SCAN run on intermetallic LaTaNbIr2 (F222, #22) (remark: doubtful: it includes the strain energy of another functional's geometry) finished: energy relative to the composition-weighted average of LaTa2Ir2 and LaNb2Ir2 in their I4/mmm forms = 0.844 meV per atom